First-principles data

- O-precovered Rh(211) (16.9 × 10¹⁴ O cm⁻²): O2* → 2 O*, slab cell with a surface area of 1.07 nm²: RPBE//rev-vdW-DF2 (remark: the layer has a lower arrangement that the search missed; the surface itself rearranges; may include a further rebuilding of the surface; the layer is metastable; any barrier to entering the layer is left out) transition-state energy relative to the gas-phase reactant 0.35 eV
- the reaction Cu(acac)2* → Cu(acac)* + acac* on Al-terminated θ-CuAl2(001) precovered with 15.9 Al per nm², 1.83 nm² cell, acac: acetylacetonate: optB88-vdW//rev-vdW-DF2 (remark: the same calculation in rev-vdW-DF2 missed its lab check on clean surfaces' barriers; the saddle is mainly another motion than the bond's breaking) transition-state energy relative to the gas-phase reactant -4.52 eV
- reaction Ir(MeCp)(chd)* → Ir(cyclo[CH2CHCHCHCHCH])(MeCp)* + H* on Ir(111) precovered with 5.0 O per nm², 1.61 nm² cell, chd: 1,3-cyclohexadiene: rev-vdW-DF2 (remark: this method missed its lab check on clean surfaces' barriers; any barrier to entering the layer is left out) transition-state energy relative to the gas-phase reactant -0.99 eV
- reaction Ru(C6H6)(chd)* → Ru(chd)* + C6H6* on Ru(0001) precovered with 7.5 O per nm², 1.59 nm² cell, chd: 1,3-cyclohexadiene: rev-vdW-DF2 (remark: this method missed its lab check on clean surfaces' barriers; any barrier to entering the layer is left out; DFT didn't follow the whole path; the saddle is mainly another motion than the bond's breaking) transition-state energy relative to the gas-phase reactant -0.22 eV
- the reaction SiH3CH2CHCH2* → CH2CHCH2* + SiH3* on Si-terminated CoSi2(111): RPBE//rev-vdW-DF2 transition-state energy relative to the gas-phase reactant 1.66 eV
- cleavage of chlorine from surface-bound SiH3Cl, with SiH3 and Cl both staying adsorbed, on C54-TiSi2(111) terminated by silicon: RPBE//rev-vdW-DF2 transition-state energy relative to the gas-phase reactant 0.63 eV
- elementary step SiF2I2* → SiF2I* + I* on the Si-terminated (011) surface of IrSi (axes b < a < c): RPBE//rev-vdW-DF2 transition-state energy relative to the gas-phase reactant 0.58 eV
- SiH3CH3(a) → CH3(a) + SiH3(a), Ti5Si3(0001), Si/Ti termination: RPBE//rev-vdW-DF2 (remark: the program warned about an electronic state; it probably has a faster way to split) transition-state energy relative to the gas-phase reactant -0.37 eV
- Al(C2H5)2I(a) → Al(C2H5)I(a) + C2H5(a), Al3Sc(111), Al/Sc termination: RPBE//rev-vdW-DF2 transition-state energy relative to the gas-phase reactant 0.05 eV
- SiHCl3(ad) → SiCl3(ad) + H(ad) on Co/Si-terminated CoSi(100) precovered with 7.7 × 10¹⁴ O atoms/cm², slab cell with a surface area of 1.17 nm²: RPBE//rev-vdW-DF2 (remark: the layer has a lower arrangement that the search missed; the surface itself rearranges; counts from the reactant's rearranged layer; the barrier may be too low, as DFT didn't follow the whole path) transition-state energy relative to the gas-phase reactant 0.87 eV
- the reaction Al(CH2CHCH2)I2* → AlI2* + CH2CHCH2* on Al/Co-terminated CoAl(110): RPBE//rev-vdW-DF2 (remark: only an estimate, as no saddle converged) transition-state energy relative to the gas-phase reactant -0.99 eV
- the reaction SiO* → O* + Si* on Si-terminated tetragonal MoSi2(112): optB88-vdW//rev-vdW-DF2 (remark: the same calculation in rev-vdW-DF2 missed its lab check) transition-state energy relative to the gas-phase reactant -1.56 eV
- cleavage of a bond to I in SiI3N(C(CH3)(NCH3))(CH3)* forming SiI2N(C(CH3)(NCH3))(CH3)* and I* on δ-Ni2Si(100) with Ni termination (lattice constants b < a < c): optB88-vdW//rev-vdW-DF2 (remark: the same calculation in rev-vdW-DF2 missed its lab check) transition-state energy relative to the gas-phase reactant -1.95 eV
- reaction Ni(CO)4* → Ni(CO)3* + CO* on Al/Ni-terminated NiAl(110) precovered with 6.4 CO per nm², slab cell with a surface area of 0.94 nm²: r²SCAN+rVV10//rev-vdW-DF2 (remark: the same calculation in rev-vdW-DF2 missed its lab check on clean surfaces' barriers; any barrier to entering the layer is left out) transition-state energy relative to the gas-phase reactant -0.23 eV
- reaction Ru(dmbd)(CO)3* → Ru(dmbd)(CO)2* + CO* on Al-terminated RuAl(100), dmbd: 2,3-dimethylbutadiene: RPBE//rev-vdW-DF2 transition-state energy relative to the gas-phase reactant 1.10 eV
- decomposition of surface-bound SiH3OC(CH3)(CHC(CH3)(O)) to adsorbed acetylacetonate and adsorbed SiH3 on molybdenum (111), acac: acetylacetonate: rev-vdW-DF2 (remark: this method missed its lab check; it probably has a faster way to split; only an estimate, as no saddle converged) transition-state energy relative to the gas-phase reactant -3.68 eV
- bond-breaking step that turns adsorbed AlHCl2 into adsorbed AlHCl plus chlorine adatom on Al/Ir-terminated IrAl(110): RPBE//rev-vdW-DF2 transition-state energy relative to the gas-phase reactant -1.90 eV
- cleavage of bromine from surface-bound SiHBr3, with SiHBr2 and Br both staying adsorbed, on TaSi2(10-12) terminated by silicon: RPBE//rev-vdW-DF2 (remark: a lower path, on which other bonds change too, may exist) transition-state energy relative to the gas-phase reactant 0.70 eV
- decomposition of *CH3OH to *CH3 and *OH over ScSi(010) terminated by both Sc and Si (lattice constants c < a < b): optB88-vdW//rev-vdW-DF2 (remark: the same calculation in rev-vdW-DF2 missed its lab check) transition-state energy relative to the gas-phase reactant -0.22 eV